Li$_{2}$TlLuO$_{4}$ (I$\bar{4}$m2)
functional: r2SCAN meta-GGA
enthalpy of formation: -2.2 eV atom⁻¹

BaSbH (P4/nmm)
functional: r2SCAN+rVV10
enthalpy of formation: -0.7 eV atom⁻¹

SrLaPt2Sb2 (P63/mmc)
functional: r2SCAN meta-GGA
net magnetization: 0.0 μB/atom

B2 ZrRu (Pm-3m)
functional: r2SCAN meta-GGA
enthalpy of formation: -0.7 eV atom⁻¹
expt.: formation enthalpy = -150 kJ/mol (calorimetry)

LiHgZn (Pnma)
functional: r2SCAN, for the best-conducting or the mean polarisation
lowest plasmon energy ħω_p (highest-conductivity or averaged polarization): 9.49 eV

CsYTe$_{2}$ (P6$_{3}$/mmc)
functional: r2SCAN+rVV10
remark: or more
hole effective mass in the heaviest direction: 50 mₑ

antiperovskite La$_{3}$AlN
functional: r2SCAN meta-GGA
room-temperature resistivity: 41 μΩ-cm

Ca$_{2}$PdSiC$_{6}$ (P$\bar{6}$m2)
functional: DFT (PBEsol)
volume per atom: 13 A^3/atom

Tl2SiSe3 (P-1)
functional: r2SCAN+rVV10
volume per atom: 29 A^3/atom

LuScNi$_{2}$B$_{8}$ (Amm2)
functional: DFT (PBEsol)
remark: metallic, and in good metals electrons carry most of the heat
average sound velocity v$_{m}$: 5.34 km/s
max. P-wave velocity V$_{P}$ over all directions: 8.99 km/s
min. single-crystal sound speed (all directions): 3.96 km/s
polycrystalline specific acoustic impedance ρv_L: 53.6 MRayl
Cahill minimum thermal conductivity κ$_{min}$ at 300 K: 1.65 W m⁻¹ K⁻¹

LiTl$_{2}$YCl$_{6}$ (Fm$\bar{3}$m)
functional: r2SCAN, of the electrons alone, at long wavelengths
n: 1.850
birefringence Δn: 0.000

ZrIrPt (Pnma)
functional: DFT (PBEsol)
density: 16.23 g/cm³
total DOS at the Fermi energy: 0.54 per eV per atom